DFT results

ZnThTa2O8 (P2)
functional: r2SCAN
magnetic moment: 0.00 μB/atom

HgSc2F8 (C2/m)
functional: r2SCAN
density ρ: 5.99 g cm⁻³
E_hull (compound itself excluded from the hull): 56 meV per atom
E_coh per atom: 4.89 eV atom⁻¹

Sc3Hf2AuGa3 (P6_3/mcm)
functional: r2SCAN
compression modulus: 96 GPa

Mn3CrRh4Te4 (P-4m2)
functional: r2SCAN
site magnetic moment (max.): 4.08 Bohr magnetons
magnetization: 0.78 T
magnitude of the spin polarisation of the Fermi-level density of states: 71 %
energy of the lowest non-ferromagnetic order relative to the ferromagnetic state: 29.3 meV per magnetic atom

Cs3Ag3P2 (R-3m)
functional: HSE06
calculated min. direct gap: 2.14 eV

CuAlI4 (P-42c)
functional: PBE
calculated min. direct gap: 2.35 eV

Co2Ni (Pnma)
functional: r2SCAN
density ρ: 9.22 g cm⁻³
E_hull (compound itself excluded from the hull): 11 meV per atom
E_coh per atom: 4.71 eV atom⁻¹
DOS(E_F): 0.68 per eV per atom

Cs2SiS3 (C2/m)
functional: HSEsol
calculated VBM–CBM gap: 3.99 eV

TaCo4P2 (P4_2/mnm)
functional: r2SCAN
calculated VBM–CBM gap: 0.00 eV

LiBC3 (Pmm2)
functional: r2SCAN
density ρ: 2.07 g cm⁻³
E_hull (compound itself excluded from the hull): 75 meV per atom
E_coh per atom: 6.32 eV atom⁻¹
DOS(E_F): 0.02 per eV per atom

NaMg4Ag5 (P4/m), no spin
functional: r2SCAN
density ρ: 5.83 g cm⁻³
E_coh per atom: 2.37 eV atom⁻¹
DOS(E_F): 0.282 per eV per atom

RbSbSe2 (C2/c)
functional: r²SCAN+rVV10
E_f: -0.80 eV atom⁻¹

LaBiAs (P4/nmm)
functional: r2SCAN
E_f: -0.98 eV atom⁻¹

BeInAlTe4 (I-4)
functional: r²SCAN+rVV10
E_f: -0.48 eV atom⁻¹

Fe2VO5F (Pmn2_1)
functional: r²SCAN+U
volume per atom: 10.4 Å³ per atom

La2Ti2SiO9 (C2/m)
functional: r2SCAN
calculated min. direct gap: 3.11 eV